Simulation summary

Q: What does optB88-vdW give for ScAl2BN4 [Pm] (remark: doubtful: it includes the strain energy of another functional's geometry)?
A: The formation energy is -1.40 eV per atom.

Q: What does PET-OMAD-S (machine-learned potential) give for ordered Cd0.5Hg0.5Te [P3m1] (+0.5% uniaxial strain along [11-20])?
A: The total energy per atom referenced to zero strain is 0.081 meV/atom and the applied uniaxial stress (σ > 0 for tension) is 0.160 GPa.

Task: estimate the DFT-PBE result for ordered Li0.5Na0.5Cl0.5Br0.5 [R3m] (-1.5% biaxial strain in the (0001) plane).
Answer: length of lattice vector a 3.893 Å, c 19.75 Å, crystal density 2.792 g/cc, mean nearest-neighbor separation 2.723 Å, shortest bond length from Cl to its first coordination sphere 2.678 Å and longest center-to-vertex distance in the Cl coordination polyhedron 2.804 Å

Task: estimate the DFT-PBE result for a sheet of WSeS (+0.75% uniaxial strain along a shortest lattice vector).
Answer: mean nearest-neighbor separation 2.461 Å, distance between the outermost atomic planes 3.460 Å, shortest bond length from W to its first coordination sphere 2.412 Å, longest center-to-vertex distance in the W coordination polyhedron 2.564 Å and resulting in-plane strain in the transverse direction -0.150 %